Computed values

| Formula | System | Theory | Remark | Result |
|---|---|---|---|---|
| Si vacancy near the interface of HfO2/SiO2 on Si0.75Ge0.25(001) strained to Si | 1.7 Å into the Si0.75Ge0.25 from interface 1, the upper (001) face of Si0.75Ge0.25 against SiO2, at a site bonded to 1 Ge + 3 Si, Fermi level at the VBM of Si0.75Ge0.25, against Si | HSE | one site in one model; not checked against measurements | formation energy of the defect with charge q = +1 3.59 eV |
| V_O filled by one H in amorphous In-Ga-O, In:Ga = 1:5 | 9-site average, 1 In + 2 Ga coordination, E_F = E_C, ½O₂ and ½H₂ references | HSE | a learned potential made the glass; not checked against measurements | formation energy at charge +1 3.92 eV |
| P(CH₃)₂ on the Al-terminated (001) surface of θ-phase CuAl₂ | - | optB88-vdW//rev-vdW-DF2 | the same calculation in rev-vdW-DF2 missed its lab check | reaction energy to form it from the gases CH₄, PH₃ and H₂ -0.26 eV |
| near-interface H interstitial in the m-ZrO₂(001)/a-SiO₂ stack | 6.3 Å into the amorphous SiO2 from interface 1, bonded to 1 O at charge +1, bonded to 1 Si at charge -1, Fermi level at the VBM of monoclinic ZrO2, against H2 molecules | HISS | one site in one model; its depth differs with its charge; not checked against measurements | formation energy of the defect with charge q = -1 6.42 eV |
| OSiO adsorbed on Si-terminated Mo3Si(110) | - | r²SCAN+rVV10//rev-vdW-DF2 | the same calculation in rev-vdW-DF2 missed its lab check | reaction energy to form it from the gases H₂O, SiH₄ and H₂ -2.54 eV |
| N(CH₃)₂* on Al/Sc-terminated Al₃Sc(111) | - | optB88-vdW//rev-vdW-DF2 | the same calculation in rev-vdW-DF2 missed its lab check | reaction energy to form it from the gases CH₄, NH₃ and H₂ 1.00 eV |
| SiCl₃* on Co/Si-terminated CoSi(100) | - | optB88-vdW//rev-vdW-DF2 | the same calculation in rev-vdW-DF2 missed its lab check | reaction energy to form it from the gases HCl, SiH₄ and H₂ -3.94 eV |
| atomic C adsorbed on Si-terminated MnP-type RhSi(011) (axes b < a < c) | - | optB88-vdW//rev-vdW-DF2 | the same calculation in rev-vdW-DF2 missed its lab check | E_f (vs. CH₄(g), H₂(g)) 2.89 eV |
| SiCl₂OC(CH₃)(CHC(CH₃)(O)) adsorbed on Si-terminated CoSi₂(111) | - | optB88-vdW//rev-vdW-DF2 | the same calculation in rev-vdW-DF2 missed its lab check | ΔE_form against gas-phase CH₄, H₂O, SiH₄, HCl and H₂ 1.26 eV |
| interstitial O₂ in a-InGaZnO with In:Ga:Zn = 4:2:3 | at a site next to a void, relaxing in charge state 0 to triplet O₂ with one O not bonded to any metal and the other bonded to In at 2.58 Å, Fermi level at the CBM, relative to O₂ gas | HSE | a learned potential made the glass; not checked against measurements, and a related check on crystals missed; without dispersion; one site in one model | formation energy at charge 0 1.44 eV; formation energy at charge -1 0.56 eV; formation energy at charge -2 -0.11 eV |
| Al(N(CH3)2)Br adsorbed on Al-terminated Al3Ti(110) | - | RPBE//rev-vdW-DF2 | the same calculation in rev-vdW-DF2 missed its lab check | formation energy E_f with respect to solid aluminum and gaseous HBr, CH₄, NH₃ and H₂ -0.07 eV |
| RuCl(CO) adsorbed on Al-terminated RuAl(100) precovered with 5.6 I per nm² | 1.07 nm² cell | optB88-vdW//rev-vdW-DF2 | the same calculation in rev-vdW-DF2 missed its lab check on clean surfaces | formation energy E_f with respect to solid ruthenium and gaseous CH₄, H₂O, HCl and H₂ 0.70 eV; change in E_ads with respect to the pristine surface (positive = less strongly bound) 0.77 eV |
| MoH2(EtCp) adsorbed on Mo(110) | - | RPBE//rev-vdW-DF2 | the same calculation in rev-vdW-DF2 missed its lab check | formation energy with Mo(s), CH₄(g) and H₂(g) as reference states 6.37 eV |
| peroxide center from intrinsic hole trapping (q = +2) in amorphous indium-gallium-zinc oxide with a metal atom ratio of 10:1:1 | on atoms within a few Å of an O site at the top of the valence band, originally bonded to Zn at 2.08 Å, In at 2.10 Å, In at 2.11 Å, In at 2.21 Å, Fermi level at the conduction band minimum, against the perfect film | HISS | a learned potential made the glass; not checked against measurements, and a related check on crystals missed; one site in one model | formation energy at charge +2 3.48 eV |
| substitutional hydrogen on an oxygen site, H_O, in amorphous indium gallium zinc oxide (In:Ga:Zn = 5:1:6) | average over sites, Fermi energy at the conduction band bottom, with respect to ½O₂ and ½H₂ | HSE | a learned potential made the glass; not checked against measurements; some of its traps are shallow in r2SCAN, and may ionise in a larger cell | formation energy at charge -1 4.65 eV |
| SiCl₂CH₃ on CsCl-structured RuSi(110), mixed Ru/Si termination | - | RPBE//rev-vdW-DF2 | the same calculation in rev-vdW-DF2 missed its lab check | ΔE_form (ref. CH₄(g), SiH₄(g), HCl(g), H₂(g)) -1.64 eV |